harmonic transition-state theory on optB88-vdW//rev-vdW-DF2 run on reaction Ru(C6H6)(chd)* → Ru(cyclo[CCHCHCHCHCH])(chd)* + H* on Ru(0001), chd: 1,3-cyclohexadiene (remark: the same calculation in rev-vdW-DF2 missed its lab check on barriers) finished: log10(k_1/s⁻¹), forward step, T = 200 °C = 6.8, log10(k_1/s⁻¹), forward step, T = 300 °C = 7.9, log10(k_1/s⁻¹), forward step, T = 400 °C = 8.7, log10 of the reverse rate constant in s⁻¹ at 300 °C, per site at unit coverages = -14.0, log10 of the reaction probability per gas-surface collision at 300 °C = 0.0